According to HSE06, the S_O–In_Ga pair in monoclinic Ga2O3 (q = +1, S = 1/2, O site (3 Ga neighbors, d_avg = 1.91 Å) and Ga site (6 O neighbors, d_avg = 2.00 Å), point group ~C1) (remark: this charge is never the stable one) has a combined contribution of all gallium atoms to the net spin magnetisation of 0.00 electrons, a combined contribution of all indium atoms to the net spin magnetisation of 0.04 electrons, a combined contribution of all oxygen atoms to the net spin magnetisation of 0.49 electrons and a combined contribution of all sulfur atoms to the net spin magnetisation of 0.47 electrons. According to PBEsol on HSE06 geometries, a Mo_Ga center in GaN (q = +2, S = 1/2, approximate Cs symmetry) has a combined contribution of all gallium atoms to the net spin magnetisation of 0.11 electrons, a combined contribution of all molybdenum atoms to the net spin magnetisation of 0.69 electrons and a combined contribution of all nitrogen atoms to the net spin magnetisation of 0.21 electrons.